First-principles data

DFT (PBEsol) run on CaMgBi [I4/mmm], (100) facet, 6.8 Å thick finished: surface formation energy = 0.81 J/m²
DFT (PBEsol) run on ScRu4Sn6 [I-42m], (001) facet, 4.9 Å thick finished: surface formation energy = 1.58 J/m²
r²SCAN+D4+SOC run on ordered Mg0.2Zn0.8Se [I-4], (100) facet, 9.0 Å thick (remark: doubtful: it includes the strain energy of another functional's geometry) finished: surface formation energy = 0.89 J/m²
r2SCAN meta-GGA run on K2MgGeS4 [I-42m], (100) surface, 11.4 Å film finished: surface formation energy = 0.29 J/m²
MS-PBEl run on Mg2GeO4 [Pbam], (010) facet, 9.0 Å thick finished: surface formation energy = 1.19 J/m²
r2SCAN meta-GGA run on Ti5RuFe4 [P4/mmm], (110) surface, 4.2 Å film finished: surface formation energy = 2.76 J/m²
HSE06 hybrid DFT run on TiV2WN2 [Imm2], (100) facet, 7.9 Å thick (remark: doubtful: it includes the strain energy of another functional's geometry) finished: surface formation energy = 2.03 J/m²
MACE-MPA-0 (machine-learned potential) run on BaPdAg2Ga4 [R-3m], (10-10) facet, 5.1 Å thick finished: surface formation energy = 0.63 J/m²
PET-OMAD-S (machine-learned potential) run on Mg2AgInSe4 [Cm], (010) facet, 6.4 Å thick finished: surface formation energy = 0.41 J/m²
DFT (PBEsol) run on LaYIrGa [Amm2], (010) facet, 8.3 Å thick finished: surface formation energy = 1.00 J/m²
EAM (force field) run on CoNiCu4 [P3m1], (11-20) facet, 7.5 Å thick finished: surface formation energy = 1.86 J/m²
vdW-DF2 run on Ca5Ag [C2/m], (100) facet, 12.1 Å thick (remark: doubtful: it includes the strain energy of another functional's geometry) finished: surface formation energy = 0.62 J/m²
PET-MAD-S 1.6 (machine-learned potential) run on NaMg2AlS4 [I-42m], (100) surface, 15.0 Å film finished: surface formation energy = 0.83 J/m²
MACE-MPA-0+D3(BJ) (machine-learned potential) run on KLiO [Cmce], (010) facet, 9.5 Å thick finished: surface formation energy = 1.13 J/m²
HSE06 hybrid DFT run on Ta7Mo [R-3m], (11-20) facet, 4.6 Å thick (remark: doubtful: it includes the strain energy of another functional's geometry) finished: surface formation energy = 2.72 J/m²
r2SCAN meta-GGA run on Rh4Pt5Zn [P4/mmm], (110) facet, 5.8 Å thick finished: surface formation energy = 2.21 J/m²
HSE06 hybrid DFT run on Sr3SiO [Pnma], (001) facet, 7.0 Å thick finished: surface formation energy = 0.56 J/m²
DFT (PBEsol) run on Mn5Al [Cmmm], (100) facet, 5.8 Å thick (remark: doubtful) finished: surface formation energy = 2.79 J/m²
DFT (PBEsol) run on TiTa5 [P21/m], (010) surface, 9.2 Å film finished: surface formation energy = 2.46 J/m²
r²SCAN+SOC run on Zr4Ru [I4/m], (101) facet, 12.1 Å thick (remark: doubtful: it includes the strain energy of another functional's geometry) finished: surface formation energy = 2.00 J/m²
PET-MAD-S 1.6 (machine-learned potential) run on YScSb2 [Pmmn], (001) facet, 8.4 Å thick finished: surface formation energy = 1.10 J/m²
r2SCAN meta-GGA run on RbAlS2 [Ama2], (110) surface, 5.2 Å film finished: surface formation energy = 0.52 J/m²
HSEsol run on TiAgZnIn [P4mm], (110) surface, 4.2 Å film (remark: doubtful: it includes the strain energy of another functional's geometry) finished: surface formation energy = 1.31 J/m²
rev-vdW-DF2 run on Sc3Rh4Cu [R-3m], (10-10) facet, 3.8 Å thick (remark: doubtful: it includes the strain energy of another functional's geometry) finished: surface formation energy = 2.07 J/m²
HSE06 hybrid DFT run on LaYSc2O6 [Pmn21], (110) surface, 9.3 Å film finished: surface formation energy = 1.81 J/m²
EAM (force field) run on ordered W0.75Mo0.25 [I4/mmm], (100) facet, 11.1 Å thick finished: surface formation energy = 2.46 J/m²
HSE06 hybrid DFT run on PtNi2 [C2/m], (100) surface, 11.6 Å film (remark: doubtful: it includes the strain energy of another functional's geometry) finished: surface formation energy = 1.55 J/m²
HISS run on Hf5Rh4Zn [P4/mmm], (101) facet, 12.9 Å thick (remark: doubtful: it includes the strain energy of another functional's geometry) finished: surface formation energy = 2.31 J/m²
HSE06 hybrid DFT run on Ag4CuIn [P4/mmm], (110) facet, 8.4 Å thick (remark: doubtful: it includes the strain energy of another functional's geometry) finished: surface formation energy = 0.79 J/m²
HISS run on MgY2Sc [P4mm], (110) facet, 9.9 Å thick (remark: doubtful: it includes the strain energy of another functional's geometry) finished: surface formation energy = 0.99 J/m²
HSE06 hybrid DFT run on Cr4Ni [Fmmm], (010) facet, 7.7 Å thick (remark: doubtful: it includes the strain energy of another functional's geometry) finished: surface formation energy = 3.32 J/m²
DFT (PBEsol) run on Mn3IrSi [P213], (001) surface, 12.5 Å film (remark: doubtful) finished: surface formation energy = 1.95 J/m²